formula	case	theory	remark	O 1s core-level shift (CLS) from the mean O binding energy in the pristine film [eV]
amorphous InGaZnO4 cooled from the melt at 270 K/ps	O atom (neighbours In at 2.03 Å (which has 5 O), In at 2.07 Å (5 O), In at 2.10 Å (6 O); 2.58 Å from the defect) at an O vacancy holding one H (charge +1; as H on metal; the missing O was bonded to 1 In and 3 Zn; nearest metals Zn at 1.9 Å, Zn at 2.3 Å, In at 2.6 Å, Zn at 2.9 Å and Ga at 3.2 Å)	HSE06 ΔSCF on r²SCAN geometries	not checked against measurements; a learned potential made the glass; includes a lasting rearrangement of the glass; without the cell's charged background, about 0.2 eV higher per unit of positive charge	-0.68